An O atom (bonded to 3 In and 1 Ga at 1.89 to 2.36 Å) in melt-quenched amorphous InGaZnO4 (quench rate 3 K/ps) (quenched sample no. 4, free of defects) was studied in HSE06 on r²SCAN geometries (remark: such values missed their lab check; a learned potential made the glass), where its quadrupole coupling C_Q of ¹⁷O equals 1.97 MHz.